When a neutral Mg vacancy (V_{Mg}) (site 3 of 3) in monoclinic Mg₃Cd₂Zn₃O₈ (space group Pm) (supercell of 32 atoms) is calculated with HISS (remark: doubtful), the calculated widest band gap in the vicinity of the Fermi level is 1.547 eV.
When ZnSeO3 (space group Pnma) is calculated with DSH, the calculated widest band gap in the vicinity of the Fermi level is 6.223 eV and the calculated HOMO-LUMO energy gap ΔEHL is 6.223 eV.
We ran hybrid DFT (HSE06) on Se-site C (C_{Se}) (site 2 of 3) in wurtz-stannite Cu₂CdSiSe₄ (site fraction 1/16) (remark: doubtful) and found that its calculated widest band gap in the vicinity of the Fermi level is 1.192 eV and its cell spin magnetic moment is 0.000 μB.
When As-site S (S_{As}) in hexagonal Sr₅As₃H (space group P6₃/mcm) (site fraction 1/12) is calculated with DFT-LDA, the calculated widest band gap in the vicinity of the Fermi level is 0.687 eV and the calculated HOMO-LUMO energy gap ΔEHL is 0.000 eV.
We ran DFT (r2SCAN) on K-site Cs (Cs_{K}) in cubic KH (space group Fm3̄m) (site fraction 1/16) and found that its calculated widest band gap in the vicinity of the Fermi level is 3.586 eV and its calculated HOMO-LUMO energy gap ΔEHL is 3.586 eV.
We ran DD-RSH-CAM on Cl substituting for Se in BeAg2SnSe4 (space group I-4) (1 in 16) and found that its calculated widest band gap in the vicinity of the Fermi level is 0.834 eV, its calculated HOMO-LUMO energy gap ΔEHL is 0.834 eV, its cell spin magnetic moment is 1 μB and its maximum spin magnetic moment on a single atom is 0.207 μB.
When BaMnF4 (space group Cmc21) is calculated with hybrid DFT (HSE06) (remark: not the ground state; doubtful: two programs disagree under PBEsol), the calculated widest band gap in the vicinity of the Fermi level is 4.333 eV and the calculated HOMO-LUMO energy gap ΔEHL is 4.333 eV.
When monoclinic Ba₂SiS₄ (space group P2₁/m) is calculated with hybrid DFT (HSE06), the calculated widest band gap in the vicinity of the Fermi level is 4.169 eV and the calculated HOMO-LUMO energy gap ΔEHL is 4.169 eV.